Simulation summary

formula & space group & case & functional & remark & result \\
\hline
bare monoclinic HfO2(-111) & - & reaction Sn(NMe2)4 → Sn(NMe2)3* + NMe2* (dissociative adsorption), 1.31 nm² cell & r2SCAN+rVV10 & crowded by its periodic images; the saddle covers only a later part of the step & QTAIM (Bader) charge of the reacting Hf atom at the transition state 2.71 e; QTAIM (Bader) charge of the reacting O atom at the transition state -1.29 e; QTAIM (Bader) charge of the reacting Sn atom at the transition state 2.14 e; QTAIM (Bader) charge of the reacting N atom at the transition state -1.20 e \\
ZnTe (F-43m) with Cu on 3.12% of the Zn sites (5.6×10²⁰ cm⁻³) & - & periodic array of neutral dopants, at the undoped r2SCAN+rVV10 lattice, no spin-orbit coupling & LAK on r2SCAN geometries & the same calculation in HSE06 missed its lab check & optical band gap widening 0.147 eV; optical effective mass of holes m*$_{opt}$ 0.577 mₑ; bare plasma energy 1.15 eV \\
β-Si$_{3}$N$_{4}$(0001) surface terminated with 6.0 NH$_{2}$ and 6.0 NH per nm² & - & band of the antisymmetric Hf-N stretch of N bonded to two C and Hf (mixed with the rock of CH3 bonded to N; one mode per cell) at the reacting site after the step N-H* + Hf(NMe2)4 → N-Hf(NMe2)3* + HNMe2, 1.5 nm² per periodic cell & rev-vdW-DF2 & not checked against measurements; the product may have lower forms; less sure, as it couples to atoms that were held & infrared intensity I$_{⊥}$ (per cell, field perpendicular to the surface plane) 6.9 km/mol \\
antiparallel bilayer of boron phosphide in Ab Ac stacking & - & site order: bottom to top, uppercase = anion & rev-vdW-DF2 & not checked against measurements & energy relative to Ab Ba stacking -11.72 meV per unit cell; vertical distance between the nearest atomic planes of adjacent layers 3.847 Å \\
B$_{2}$Hf & P6/mmm & interstitial nitrogen diffusion & PBEsol on rescaled r2SCAN geometries & not checked against measurements; a lower path may have been missed & diffusion barrier in the (001) plane without zero-point correction 1.21 eV; E$_{m}$ in the (001) plane (incl. r2SCAN ZPE) 1.19 eV \\
otherwise H-covered Si(110) & - & band of the Si-H stretch of SiH3 bonded to Si (the higher in wavenumber of 2 such; one mode per cell) at the reacting site after the step SiH3CH3(g) → SiH3* + CH3* (at two bonded surface atoms (bare Si and bare Si)), 1.3 nm² cell & DFT-PBEsol & the product may have lower forms & harmonic vibrational wavenumber ν̃ 2161 cm-1 \\
zinc substituting for hafnium near the interface of amorphous HfO$_{2}$ on amorphous InGa$_{3}$Zn$_{2}$O$_{8}$ & - & a-InGa$_{3}$Zn$_{2}$O$_{8}$ side, 0.1 Å from interface 1, site with 6 O nearest neighbors & TASK & one site in one model; includes a wider rearrangement of the stack; not converged with the cell's size; its depth differs with its charge; the same calculation in HSE06 missed its lab check & effective correlation energy U for defect charge q = -1 0.25 eV \\
amorphous-phase InGaZnO$_{4}$ & - & Ga atom (with a share of the trapped electrons; neighbours O at 1.89, 1.92 and 2.00 Å; nearest metal Zn at 2.60 Å; 1.37 Å from the defect) at an O vacancy holding one H (charge -1; as H on metal; the missing O was bonded to 2 Ga and 1 Zn; nearest metals Ga at 1.4 Å, Zn at 1.9 Å, Ga at 2.3 Å, Ga at 3.0 Å and Zn at 3.4 Å) & LAK ΔSCF on r2SCAN geometries & not checked against measurements; a learned potential made the glass; it may ionize in a larger cell; metals trap two of the electrons, and in HSE06 such forms are almost never as stable as charge +1; without the cell's charged background, about 0.2 eV higher per unit of positive charge & Ga 2p XPS binding energy shift vs. the mean over Ga atoms in the defect-free film -1.01 eV \\
zincblende Si$_{0.5}$Ge$_{0.5}$ & - & B$_\text{Ge}$-P$_\text{Si}$, an ordered alloy, charge 0, C3v symmetry, local vibrational mode: the 3rd highest of 5, 2-fold degenerate, in a phonon gap & DFT-r2SCAN & - & mode kinetic energy fraction on the defect P 0.47; mode KE fraction on one Si at 2.12 Å from defect B (max. of 3 values) 0.06; mode KE fraction on one Si at 2.12 Å from defect B (2nd highest of 3 values) 0.06; 3rd largest fractional contribution to the mode kinetic energy among the 3 Si neighbors 2.12 Å away from the B of the defect 0.06 \\
amorphous phase of In-Ga-Zn-O with 1:3:6 cation stoichiometry & - & O atom (bonded to 1 Ga and 3 Zn; to 1 Ga and 2 Zn without the defect; 3.53 Å from the defect) at interstitial H (charge -1; as a hydroxyl; nearest metals Zn at 2.4 Å, In at 2.6 Å, Ga at 2.6 Å, Ga at 2.6 Å and Zn at 2.7 Å) & LAK on r2SCAN geometries & such values missed their lab check; a learned potential made the glass; metals trap two of the electrons, and in HSE06 such forms are almost never as stable as charge +1 & ¹⁷O quadrupole coupling constant (C_Q) 1.75 MHz \\
orthorhombic Hf0.5Zr0.5O2 between TiN(111) electrodes with 5.6 more O per nm² & - & Ti atom (bonded to 3 N at 1.98 to 2.11 Å, 2 O at 2.15 to 2.17 Å and 1 Cl at 2.35 Å; bonded to the added Cl; in the electrode's outer plane that the polarization points towards) at Cl on O's site (1.5 Å into the orthorhombic Hf0.5Zr0.5O2 from the electrode's outer plane that the polarization points towards) in a stack & LAK ΔSCF on r2SCAN geometries & atoms' shifts narrowly missed their lab check; one small model of the interface; the oxide has a head-to-head domain wall & Fermi-level-referenced Ti 2p3/2 binding energy (calibrated with one measured line) 454.34 eV; Ti 2p core-level shift (CLS) referenced to the mean binding energy within the electrode in the absence of the defect -0.68 eV \\
α-quartz SiO$_{2}$(0001) surface with 9.7 geminal OH groups per nm² & - & etch step (*O)SiF3 + HCl(g) + NH3(g) → *OH + NH3(g) + SiClF3(g) (HCl breaking the last Si-O back bond, with NH3 as the proton's relay; once the site has reacted with 1 HF), A$_{cell}$ = 1.44 nm² & rev-vdW-DF2//r2SCAN+rVV10 & r2SCAN+rVV10 missed its lab check on barriers; a barrierless path may exist; a higher saddle may lie on the way; the saddle covers only a later part of the step; the saddle covers only part of the step & reverse barrier from the adsorbed products 0.54 eV \\
O$_{2}$Zr (010) & P2$_{1}$/c & baddeleyite structure (a < b < c, monoclinic angle β = 99°), 15.7 Å slab relaxed in 1×1, cleavage plane between layers 0.08 Å apart, O termination on both surfaces, O atom at depth 0.01 Å from the outermost atom & DFT-r2SCAN & may depend on the slab's thickness; the slab may have begun to change phase, so it may depend on the thickness & atomic displacement along the outward surface normal from the bulk-truncated position 0.00 Å; in-plane shift Δr$_{∥}$ from the bulk lattice site 1.05 Å; Bader charge -1.24 e; d$_{min}$(O-Zr) 1.989 Å \\
vitreous Si$_{4}$O$_{5}$N$_{2}$ & - & reaction Si-N + HBr → Si-Br + H-N of one molecule with one Si-N bond, one representative 1.73 Å bond, attacked Si coordinated by 2 O and 2 N, leaving N by 3 Si at 123° and 125° to that bond & PBE0-D3(BJ) on r2SCAN+rVV10 geometries & the same calculation in r2SCAN+rVV10 missed its lab check on reaction energies; a learned potential made the glass; the attacked bond doesn't fully break & reaction energy relative to the gas-phase molecule and the pristine glass (negative = exothermic) 0.47 eV \\
six-coordinated surface site of ScF$_{3}$(100) & - & reaction Sc* + 3 F* + CO(g) → Sc vacancy + ScF3(CO)(g) at a top Sc atom (originally bonded to 6 F), 1.62 nm² slab cell & r2SCAN+rVV10 & not checked against measurements; includes a rearrangement of the surface; the vacancy's form may be peculiar to r2SCAN+rVV10 & overall reaction energy per atom removed 3.95 eV \\
interstitial H in amorphous Ga-Zn-O with an Ga/Zn atomic ratio of 1/2 & - & number of atoms: 156, sample index: 1 & HSE06 + transition-state theory with r2SCAN prefactors & a learned potential made the glass; the activation energy is too high, to judge by measurements & log D$_{0}$ (base 10, D$_{0}$ in cm²/s) from the Arrhenius relation D = D$_{0}$ exp(-E$_{a}$/kT), q = +1, 100 to 400 °C -1.7 \\